compound; symmetry; case; functional; remark; result
As2Ni6P; P-6; +0.75% biaxial strain in the (0001) plane; r²SCAN+rVV10; doubtful: the k-mesh, or the interpolation on it, may be too coarse; density of states within about 0.2 eV of the Fermi energy 0.607 states/eV per atom
CCd4Fe4O; Pmmm; -; PBEsol; -; "density of states within about 0.2 eV of the Fermi energy 0.876 states/eV per atom; spin polarization around the Fermi energy -66.93 %; largest atomic spin magnetic moment 2.837 Bohr magnetons"
CoPtRuSi6; Imm2; +1% biaxial strain in the (100) plane; PBEsol; -; density of states within about 0.2 eV of the Fermi energy 0.392 states/eV per atom
AlB2-type TaB2; P6/mmm; at 6 GPa; SCAN; -; "density of states within about 0.2 eV of the Fermi energy 0.314 states/eV per atom; ⟨vF⟩ 9.416 10⁵ m/s"
ZrTiSe4; -; sheet, -0.5% biaxial strain in its plane; LDA; -; "density of states within about 0.2 eV of the Fermi energy 0.198 states/eV per atom; E_strain 0.618 meV per atom; avg. in-plane σ2D (tension > 0) -0.422 N/m"
FeNi2; Cmmm; -; LDA; -; "density of states within about 0.2 eV of the Fermi energy 0.871 states/eV per atom; spin polarization around the Fermi energy -54.12 %; largest atomic spin magnetic moment 2.509 Bohr magnetons"
AlB2Re2; Cmmm; on the lattice of Mn2AlB2; r2SCAN; -; density of states within about 0.2 eV of the Fermi energy 0.237 states/eV per atom
CdHf; P4/nmm; -; WC; -; "density of states within about 0.2 eV of the Fermi energy 0.572 states/eV per atom; ⟨vF⟩ 4.505 10⁵ m/s"